Compound	Space group	Functional	Result
Zr5Rh4Pd	P4/mmm	r2SCAN meta-GGA	ε″ (interband, 3 eV) 9.3; ε″ (interband, 5 eV) 12
monoclinic La₂Y₃ScTe₆	No. 12	r2SCAN+rVV10	ε″ (interband, 0.5 eV) 24; ε″ (interband, 0.75 eV) 9.2; ε″ (interband, 1 eV) 5.0; ε″ (interband, 1.25 eV) 3.5; ε″ (interband, 1.5 eV) 3.3; ε″ (interband, 2 eV) 3.3
Sc4GaAlO	Cmcm	r2SCAN meta-GGA	ε″ (interband, 0.5 eV) 17; ε″ (interband, 0.75 eV) 37; ε″ (interband, 1 eV) 46; ε″ (interband, 1.25 eV) 35; ε″ (interband, 1.5 eV) 24; ε″ (interband, 2 eV) 16
trigonal Pd₂SnSe₃	No. 164	r2SCAN meta-GGA	ε″ (interband, 3 eV) 11; ε″ (interband, 5 eV) 5.2
monoclinic Pd₈Se₂S	No. 12	r2SCAN meta-GGA	ε″ (interband, 0.5 eV) 64; ε″ (interband, 0.75 eV) 45; ε″ (interband, 1 eV) 41; ε″ (interband, 1.25 eV) 29; ε″ (interband, 1.5 eV) 25; ε″ (interband, 2 eV) 19
rhombohedral scandium monoxide (ScO)	No. 166	r2SCAN meta-GGA	ε″ (interband, 3 eV) 2.6; ε″ (interband, 5 eV) 2.0
Ir2GeAs	Pmc21	r2SCAN meta-GGA	ε″ (interband, 3 eV) 17; ε″ (interband, 5 eV) 12
tetragonal Y₂PdZn₃Ga₄	No. 115	r2SCAN meta-GGA	ε″ (interband, 0.5 eV) 53; ε″ (interband, 0.75 eV) 38; ε″ (interband, 1 eV) 32; ε″ (interband, 1.25 eV) 24; ε″ (interband, 1.5 eV) 23; ε″ (interband, 2 eV) 21
orthorhombic CaAuSn₂	No. 63	r2SCAN meta-GGA	ε″ (interband, 0.5 eV) 37; ε″ (interband, 0.75 eV) 40; ε″ (interband, 1 eV) 34; ε″ (interband, 1.25 eV) 24; ε″ (interband, 1.5 eV) 22; ε″ (interband, 2 eV) 20
tetragonal SrRh₂Zn₉	No. 141	r2SCAN meta-GGA	ε″ (interband, 3 eV) 12; ε″ (interband, 5 eV) 5.0
VW5Mo6	Immm	r2SCAN meta-GGA	ε″ (interband, 3 eV) 24; ε″ (interband, 5 eV) 25
monoclinic La₈RuCu₂	No. 12	r2SCAN meta-GGA	ε″ (interband, 0.5 eV) 96; ε″ (interband, 0.75 eV) 65; ε″ (interband, 1 eV) 52; ε″ (interband, 1.25 eV) 42; ε″ (interband, 1.5 eV) 32; ε″ (interband, 2 eV) 22